Computed values

amorphous GaZnO_x (Ga/Zn = 5/1), O atom (bonded to 2 Ga and 1 Zn at 1.83 to 1.93 Å), defect-free, melt-quenched sample 7 by HSE06 on r²SCAN geometries (remark: such values missed their lab check; a learned potential made the glass) => quadrupole coupling C_Q of ¹⁷O 5.93 MHz
adsorbed Ag monomer on compressively strained Al(111) (1.5%, biaxial) by PBEsol (remark: the same calculation in r2SCAN+rVV10 missed its lab check on metal adatoms) => adsorption energy from the free atom (negative if bound) -2.482 eV
EtCpH* on Ir(100), EtCpH: 1-ethylcyclopentadiene by rev-vdW-DF2 (remark: this method missed its lab check on binding energies) => harmonic free energy of adsorption at 10 Pa (200 °C) -1.67 eV, harmonic free energy of adsorption at 10 Pa (300 °C) -1.37 eV, harmonic free energy of adsorption at 10 Pa (400 °C) -1.06 eV
a shorted capacitor of wurtzite Al0.67Sc0.33N (0001) between Mo(110) electrodes, 8 cation planes thick, ordered alloy with zigzag chains of the rarer cation, bcc Mo strained to fit the film, single domain, with Ti in place of the metal of the electrode's first plane at its top interface, polarized toward the top interface by PBEsol on r²SCAN+rVV10 geometries (remark: not checked against measurements; an interface reacted) => out-of-plane electric field in the film (negative if it opposes the polarization) -1.0 MV/cm
reaction Ru(PhEt)(chd)(g) + 35/4 O2(g) → Ru(s) + C6H6(g) + 8 CO2(g) + 9/2 H2(g) + 3/2 H2O(g), PhEt: ethylbenzene, chd: 1,3-cyclohexadiene by r²SCAN+rVV10//rev-vdW-DF2 (remark: this method missed its lab check, putting depositions too far uphill) => electronic reaction energy -34.27 eV, reaction free energy with each gas at 1 bar (200 °C) -37.96 eV, reaction free energy with each gas at 1 bar (300 °C) -38.59 eV, reaction free energy with each gas at 1 bar (400 °C) -39.24 eV
Si(SiH₃)₃-H + H₂O₂ reaction (aqueous Si-H oxidation, cluster model of Si), microsolvated by 6 additional waters, 1 mol/L etchant, concerted oxidation by ωB97M-V/SMD//B3LYP-D4 (remark: this method missed its lab check) => Gibbs energy barrier at 25 °C (largest rise from the reactants or any minimum reached first) 147.1 kJ/mol, log10 of the Eyring rate per bond in s⁻¹ (25 °C, 1 mol/L of etchant) -13.0, log10 of the second-order Eyring rate constant per bond in L mol⁻¹ s⁻¹ (25 °C, dilute limit) -13.0
bare monoclinic HfO2(001), C atom (bonded to O and Mo, and to O of the surface) of intact adsorbed Mo(CO)6, coverage 0.95 per nm² by r²SCAN ΔSCF on r²SCAN+rVV10 geometries (remark: its lab check passed, but had no case like this; the surface is metastable, as it has a lower form; a bond of the surface opens) => core-level C 1s binding energy (from the vacuum level of the adsorbate-free surface, calibrated to one measured line) 292.59 eV
hydroxylated α-Al₂O₃(0001) with surface densities of 5.1 nm⁻² terminal OH and 5.1 nm⁻² bridging OH, etch step *Al + *OH + HCl(g) → *Al-Cl + H2O(g) (HCl turning OH into H2O), 1.37 nm² surface cell by r²SCAN+rVV10 (remark: not checked against measurements; a barrierless path may exist; a higher saddle may lie on the way; the saddle covers only a later part of the step) => activation barrier (from the start of the path) 0.05 eV, transition-state energy (relative to the separated reactants) -0.75 eV, overall barrier (largest rise from any state to a later one, desorption included) 0.87 eV
amorphous SiO2 with 4.1 OH per nm², reaction O-H* + O-B(OiPr)2* → (O)2B(OiPr)* + iPrOH (later ligand exchange; following O-H* + B(OiPr)3 → O-B(OiPr)2* + iPrOH; the grafted B is bonded to one O of the surface), 1.45 nm² cell by HSE06-D3(BJ)//r²SCAN+rVV10 with a CCSD(T) cluster correction (remark: r2SCAN+rVV10 missed its lab check on barriers; one patch of a glass that a learned potential made) => activation barrier 1.07 eV, reverse barrier (from the adsorbed products) 0.47 eV, overall barrier (largest rise from any state to a later one, desorption included) 1.07 eV
Mo₃Si (trimolybdenum silicide) [Pm3̄n], Cr₃Si-type crystal, [100] shear loading on (011), cell otherwise free to relax by r2SCAN (remark: not checked against measurements; in r2SCAN an instability sets in before the peak) => engineering shear strain at the peak stress 29.7 %
HfB2 [P6/mmm], interstitial V by optB86b-vdW on r²SCAN geometries (remark: not checked against measurements; may not be converged with the cell's size; it pushes an atom of B off its site) => solution energy (against bulk V) 10.76 eV
Ge DB (O_3 back-bonds) with added F near the GeO₂/Ge(110) interface, in the amorphous GeO₂, 2.0 Å away from interface 2 by HISS (remark: one site in one model; the site was built around H, so may be tight; a lower structure may be missing; not checked against measurements) => binding energy (positive if bound) relative to a free F atom (charge 0 before and after) 5.22 eV, binding energy (positive if bound) relative to a free F atom (Fermi level at the VBM of Ge) 5.22 eV, binding energy (positive if bound) relative to a free F atom (Fermi level at mid-gap of Ge) 5.22 eV, binding energy (positive if bound) relative to a free F atom (Fermi level at the CBM of Ge) 5.13 eV
Ga2O3 [R-3c], corundum-type structure, in tension along [10-10], other stresses relaxed by r2SCAN => lowest phonon frequency (over a small supercell's wavevectors without the translations, negative if imaginary, at 8.8% tensile strain) 3.05 THz
reaction Al(CH2CHCH2)(N(CH3)2)* → Al(N(CH3)2)* + CH2CHCH2* on Al-terminated NiAl(100) by RPBE//rev-vdW-DF2 (remark: this method puts whole depositions too far uphill) => reaction energy (each species adsorbed separately) -0.46 eV
Cl diffusion along the coincidence interface of Cu(111) with Ta-terminated rock-salt TaN(111), 13:9 heterointerface supercell, azimuthal angle 13.9°, misfit strain of -2.3% and -2.3% accommodated in TaN by RPBE (remark: the same calculation in r2SCAN missed its lab check; an idealized interface) => migration barrier of the pair of substitutional Cl and a vacancy on Cu sites (along [-101]) 1.40 eV, migration barrier of the pair of substitutional Cl and a vacancy on Cu sites (along [1-21]) 1.40 eV
single O adatom on the W(100) surface by PBEsol (remark: not checked against measurements) => adsorption energy from the free atom (negative if bound) -7.705 eV
fluorinated m-ZrO₂(1̄11), F areal density 18.0 × 10¹⁴ cm⁻², reaction Zr* + 4 F* + 3 SiBr4(g) → Zr vacancy + ZrFBr3(g) + 3 SiFBr3(g) at a top Zr atom (originally bonded to 6 F; already out on the surface, 6.4 Å from its lattice site), reconstructed surface, 1.33 nm² cell by r²SCAN+rVV10 (remark: this method missed its lab check on which materials etch; the surface has many rebuilt forms, and lower ones may exist; the surface is metastable, as it has a lower form) => overall reaction energy per atom removed 1.41 eV
amorphous GaZnO_x (Ga/Zn = 1/2), Zn atom (bonded to 4 O; 3.41 Å from the defect) at interstitial H (charge +1; as a hydroxyl; nearest metals Ga at 2.5 Å, Zn at 2.5 Å, Zn at 2.8 Å, Ga at 3.0 Å and Zn at 3.3 Å) by r2SCAN (remark: not checked against measurements; a learned potential made the glass; includes a lasting rearrangement of the glass; without the cell's charged background, about 0.2 eV higher per unit of positive charge; with the core hole its sign may differ) => initial-state Zn 1s binding-energy shift (relative to its element's mean in the defect-free film) 0.24 eV, initial-state Zn 1s binding-energy shift (relative to the same atom without the defect) 0.14 eV
polar o-ZrO₂ co-doped on the cation sublattice with Ga (3.12%) and V (3.12%), cell relaxed to zero stress, single Zr₃₀GaVO₆₄ SQS, all units switched together through Pbcm, oxygen penetrating the cation planes by HSE06 on r²SCAN+rVV10 geometries (remark: not checked against measurements) => switching barrier 163.1 meV per formula unit
uncovered (110) face of molybdenum, band of the C-H stretch of CH3 bonded to Ga and Mo (the higher in wavenumber of 2 such; one mode per cell) at the reacting site after the step GaMe3 → GaMe2* + Me*, cell area 1.1 nm² by PBEsol (remark: not checked against measurements; the product may have lower forms) => infrared intensity (per cell, field normal to the surface) 1.2 km/mol
added nitrogen atom in amorphous Ru₇₀Ta₃₀, averaged over cells, tunneling neglected by PBEsol + harmonic transition-state theory on rescaled r²SCAN geometries and vibrations (remark: not checked against measurements; the glass itself settled at a site, which makes this unsure; a most stable site has a host atom moved to another place, and a lower one may have been missed; for H in metallic glasses such barriers are mostly above the measured ones; a learned potential made the glass; may be off by several orders of magnitude) => log10 of the diffusivity in m²/s (25 °C) -32.5, log10 of the diffusivity in m²/s (100 °C) -27.3, log10 of the diffusivity in m²/s (400 °C) -18.1
Co (cobalt) [P6₃/mmc], sheared along [112̄3̄] on (112̄2), cell otherwise free to relax by PBEsol => strain normal to the plane (at 1.4% shear strain) 0.0 %, strain normal to the plane (at 3.5% shear strain) 0.2 %, strain normal to the plane (at 7% shear strain) 0.8 %, strain normal to the plane (at 8.8% shear strain) 1.4 %, strain normal to the plane (at 10.5% shear strain) 2.2 %, strain normal to the plane (at 11.2% shear strain) 2.6 %
InGaZnO₄ quenched into the amorphous state at 3 K ps⁻¹, Ga atom (with a share of the trapped electrons; neighbours O at 1.89, 1.95 and 1.95 Å; nearest metal In at 2.66 Å; 1.56 Å from the defect) at an O vacancy holding one H (charge -1; as H on metal; the missing O was bonded to 1 In, 1 Ga and 1 Zn; nearest metals Ga at 1.6 Å, In at 1.9 Å, Zn at 1.9 Å, Ga at 3.2 Å and In at 3.5 Å) by r2SCAN (remark: such values missed their lab check; a learned potential made the glass; metals trap two of the electrons, and in HSE06 such forms are almost never as stable as charge +1; includes a lasting rearrangement of the glass) => quadrupole coupling C_Q of ⁷¹Ga 33.9 MHz, field-gradient asymmetry η 0.11
cubic SrTiO₃ (Pm-3m) doped with Sb on 12.5% of the Ti sites (2.1×10²¹ cm⁻³), periodic neutral impurities, r2SCAN lattice of the undoped host, spin-orbit coupling neglected by LAK on r²SCAN geometries (remark: not checked against measurements; forms that distort the whole host were lower) => shift on doping of the lowest level into which the valence band edge splits -0.373 eV, spectral weight of the lowest level into which the valence band edge splits 32 %, shift on doping of the second-lowest level into which the valence band edge splits -0.125 eV, spectral weight of the second-lowest level into which the valence band edge splits 67 %